Simulation summary

[LDA on r2SCAN+rVV10 geometries] slab model of the monoclinic HfO2 (001) surface (P21/c, free-standing, 6 cation layers), 2×1 cell, bare, 1 Zr_Hf per 53 Å² cell, dopants in the outermost cation layer (remark: the same calculation in r2SCAN+rVV10 missed its lab check): segregation energy from the film's middle (negative if favorable) = -0.157 eV per Zr